DFT results

DFT (PBEsol) run on chalcopyrite MgSiP2 in I-42d finished: unit-cell parameter a = 5.734 Å, unit cell dimension c = 10.073 Å; vs observed: a = 5.72, c = 10.12 Å (chalcopyrite, 298 K)